Simulation summary

Nb2Zr2Ba3KO12 (space group P-4m2) by G0W0 from r2SCAN => reduction in band dispersion at E_F by G₀W₀ corrections to r²SCAN 5 %, G0W0 occupied bandwidth (r2SCAN starting point) 0.35 eV, G_0W_0(r²SCAN) QP spectral weight Z at the Fermi energy 0.59
Nb3InS6 (space group P-62m) by G0W0 from r2SCAN => reduction in band dispersion at E_F by G₀W₀ corrections to r²SCAN 1 %, G0W0 occupied bandwidth (r2SCAN starting point) 7.65 eV, G_0W_0(r²SCAN) QP spectral weight Z at the Fermi energy 0.68
ZnLiGe2N4 (space group I-4) by G0W0 from r2SCAN => reduction in band dispersion at E_F by G₀W₀ corrections to r²SCAN 2 %, G0W0 occupied bandwidth (r2SCAN starting point) 9.14 eV, G_0W_0(r²SCAN) QP spectral weight Z at the Fermi energy 0.53
Bi2TlTe3 (space group P-3m1) by G0W0 from r2SCAN => reduction in band dispersion at E_F by G₀W₀ corrections to r²SCAN -2 %, G0W0 occupied bandwidth (r2SCAN starting point) 6.99 eV, G_0W_0(r²SCAN) QP spectral weight Z at the Fermi energy 0.74
Nb3BaS6 (space group P-62m) by G0W0 from r2SCAN => reduction in band dispersion at E_F by G₀W₀ corrections to r²SCAN -4 %, G0W0 occupied bandwidth (r2SCAN starting point) 0.79 eV, G_0W_0(r²SCAN) QP spectral weight Z at the Fermi energy 0.61
PbTe3 (space group P4/mmm) by G0W0 from r2SCAN => reduction in band dispersion at E_F by G₀W₀ corrections to r²SCAN -3 %, G0W0 occupied bandwidth (r2SCAN starting point) 5.57 eV, G_0W_0(r²SCAN) QP spectral weight Z at the Fermi energy 0.73
WHfBaKO6 (space group F-43m) by G0W0 from r2SCAN => reduction in band dispersion at E_F by G₀W₀ corrections to r²SCAN 8 %, G0W0 occupied bandwidth (r2SCAN starting point) 0.54 eV, G_0W_0(r²SCAN) QP spectral weight Z at the Fermi energy 0.60
MgGa5N6 (space group P31m) by G0W0 from r2SCAN => reduction in band dispersion at E_F by G₀W₀ corrections to r²SCAN -1 %, G0W0 occupied bandwidth (r2SCAN starting point) 6.82 eV, G_0W_0(r²SCAN) QP spectral weight Z at the Fermi energy 0.56
W2Hf2BaK3O12 (space group P-4m2) by G0W0 from r2SCAN => reduction in band dispersion at E_F by G₀W₀ corrections to r²SCAN 6 %, G0W0 occupied bandwidth (r2SCAN starting point) 0.30 eV, G_0W_0(r²SCAN) QP spectral weight Z at the Fermi energy 0.58
Ba2BiCdO6 (space group Fm-3m) by G0W0 from r2SCAN => reduction in band dispersion at E_F by G₀W₀ corrections to r²SCAN -3 %, G0W0 occupied bandwidth (r2SCAN starting point) 7.33 eV, G_0W_0(r²SCAN) QP spectral weight Z at the Fermi energy 0.53